DFT results

With MS0, we obtain for the Cd_{Y} defect (site 1 of 3) in monoclinic yttrium sesquioxide (1 in 18) (remark: doubtful: it includes the strain energy of another functional's geometry) a substitution energy of 8.41 eV.

Calculations on the Al_{Pd} defect in pyrite-type palladium dinitride (1 in 16) with HSE06 hybrid DFT (remark: doubtful: it includes the strain energy of another functional's geometry) yield a substitution energy of -0.97 eV.